With r²SCAN+rVV10, we obtain for monoclinic Ca2RuSi2 in No. 12 a D(E) averaged from about 0.2 eV below to about 0.2 eV above E_F of 0.482 states/eV per atom.
With r²SCAN, we obtain for V(Zr)[0] (site 1 of 2) in tetragonal Zr3TiN4 in No. 139 (32-atom supercell, referenced to the pure elements) a formation energy E_f of 3.2 eV.
Calculations on cubic NaNbRhIn in No. 216 with HSE06 yield a modulus of rigidity (Hill average) of 55.90 GPa, a Young's modulus E in the Hill approximation of 147.4 GPa, an elastic constant C11 of 191.1 GPa, an elastic constant C12 of 107.2 GPa, an elastic constant C44 of 67.76 GPa and a ν_VRH of 0.318.
Calculations on the (110) surface of YbPtSb in F-43m (4.6 Å film) with SOGGA (remark: doubtful: it includes the strain energy of another functional's geometry) yield a specific surface energy of 0.9 J m-2.
Calculations on tetragonal SrScSn in No. 129 with r²SCAN+SOC yield a D(E) averaged from about 0.2 eV below to about 0.2 eV above E_F of 1.337 states/eV per atom.
With PBEsol+D3(BJ), we obtain for a (110)-oriented surface of orthorhombic Sr2Si in No. 62 (4.3-Å-thick slab) (remark: doubtful: it includes the strain energy of another functional's geometry) a specific surface energy of 0.9 J m-2.
Calculations on a (100)-oriented surface of tetragonal BaAl2S4 in No. 97 (3.8-Å-thick slab) with r²SCAN yield an E_vac − E_VBM of 6.1 eV.
Calculations on the (11-20) surface of In2Al2PAs3 in P3m1 (6.2 Å film) with HSE06 yield a mean nearest-neighbour (NN) spacing of 2.465 angstrom, a film thickness measured between the outermost atomic centers of 4.852 angstrom and a shortest interatomic distance of 2.297 angstrom.
With LDA, we obtain for monoclinic W2Co3CuNi2 in No. 5 a D(E) averaged from about 0.4 eV below to about 0.4 eV above E_F of 0.713 states/eV per atom.
With vdW-DF, we obtain for a (10-10)-cut slab of Zr8NO2 (thickness ≈ 12 Å, indices referred to the ordered cell, Se substituted for the outermost O) a D(E) averaged from about 0.2 eV below to about 0.2 eV above E_F of 0.972 states/eV per atom.
Calculations on V(C)[0] in tetragonal RbCuC2 in No. 131 (32-atom simulation cell) with r²SCAN (remark: doubtful) yield a largest atomic spin magnetic moment of 1.034 μB.
With r²SCAN, we obtain for a (110)-oriented surface of orthorhombic Ti5Nb in No. 38 (7.8-Å-thick slab) an E_vac − E_F of 3.6 eV.
Calculations on In substituting for Au in CrPd9Au2 in P4/mmm (1 in 4) with r²SCAN (remark: not the ground state; doubtful) yield a D(E) averaged from about 0.4 eV below to about 0.4 eV above E_F of 1.060 states/eV per atom and a cell spin magnetic moment of 6.869 μB.
Calculations on orthorhombic CaLaNi4In2 in No. 25 with PBEsol yield a D(E) averaged from about 0.4 eV below to about 0.4 eV above E_F of 0.742 states/eV per atom.
Calculations on V(Ta)[0] (next to 2 Ir and 6 Mo) in orthorhombic Ta4Mo3Ir in No. 47 (32-atom supercell, referenced to the pure elements) with PET-OMat-S (machine-learned potential) yield a formation energy E_f of 4.1 eV.
With PBEsol, we obtain for a (10-11)-oriented surface of rhombohedral Ce2SeF4 in No. 166 (10.5-Å-thick slab) an E_vac − E_F of 3.7 eV.
With HSE06, we obtain for tetragonal Ti2VO6 in No. 136 (remark: doubtful) a calculated width of the largest electronic gap close to E_F of 2.230 eV.
Calculations on V(Hf)[0] (site 2 of 4) in monoclinic Hf4TaNb3N8 in No. 6 (32-atom simulation cell) with r²SCAN yield a D(E) averaged from about 0.4 eV below to about 0.4 eV above E_F of 0.330 states/eV per atom.
Calculations on a (11-20)-oriented surface of rhombohedral Ru2CoNi2Al3 in No. 160 (10.2-Å-thick slab) with PBEsol yield a net spin moment of 0.3 μB per atom.
With PBEsol+SOC, we obtain for a (10-10)-oriented surface of hexagonal Be2Re in No. 194 (3.8-Å-thick slab) a D(E) averaged from about 0.2 eV below to about 0.2 eV above E_F of 0.565 states/eV per atom.
With PBEsol, we obtain for a (001)-oriented surface of orthorhombic CuNiSbS3 in No. 19 (12.1-Å-thick slab) an electron affinity of 4.7 eV.
With PBEsol, we obtain for B substituting for C (site 3 of 7) in SiC in Cm (7.14% B) a D(E) averaged from about 0.4 eV below to about 0.4 eV above E_F of 0.055 states/eV per atom.
With PBEsol, we obtain for a (100)-cut slab of InBiS2 (~12 Å thick, indexed on the ordered crystal's axes) a lattice parameter a of 3.729 angstrom, a b-axis length of 8.675 angstrom, a mean nearest-neighbour (NN) spacing of 2.589 angstrom and a thickness d from the bottommost to the topmost atom of 10.88 angstrom.
With HSE06, we obtain for a (110)-oriented surface of tetragonal Zr2Pt2GaBi in No. 122 (8.9-Å-thick slab) (remark: doubtful: it includes the strain energy of another functional's geometry) a specific surface energy of 1.7 J m-2.
Calculations on V(Si)[0] in tetragonal HfSn2SiO8 in No. 119 (48-atom simulation cell) with vdW-DF-cx yield a cell spin magnetic moment of 4 μB and a largest atomic spin magnetic moment of 0.725 μB.
With PBEsol, we obtain for a neutral O interstitial in MgMnAu14 in P4/mmm (32-atom cell, from the pure elements) (remark: doubtful: the cell's symmetry or starting geometry may have kept it from a lower structure) a formation energy E_f of 1.3 eV.
Calculations on a neutral Mn vacancy in TaMnIrRh in I-4m2 (32-atom cell, from the pure elements) with PBEsol yield a formation energy E_f of 1.8 eV.
With r²SCAN+D4, we obtain for Sb(S) (site 2 of 5) in trigonal CdZn7S5Se3 in No. 156 (site fraction 1/15) (remark: doubtful: the moment doesn't fit the electron count, so bands are partly filled on this k-mesh) a cell spin magnetic moment of 0.750 μB and a largest atomic spin magnetic moment of 0.205 μB.
Calculations on RhCu5 in C2/m with r²SCAN+SOC (remark: doubtful: it includes the strain energy of another functional's geometry) yield a formation enthalpy of 0.0 eV/atom.
With r²SCAN, we obtain for tetragonal U2Sb2BiAs in No. 115 (remark: doubtful: the cells may be in different spin or electronic states, so their differences needn't come from the stated change) a net spin moment of 0.6 μB per atom.
With r²SCAN+SOC, we obtain for hexagonal La3RhAg2In3 in No. 189 a calculated bandgap of 0.0 eV.
With r²SCAN+SOC, we obtain for Si(Ge)[0] (site 1 of 2) in trigonal GeSi3C3Sn in No. 156 (48-atom supercell, referenced to the pure elements) a formation energy E_f of -0.3 eV.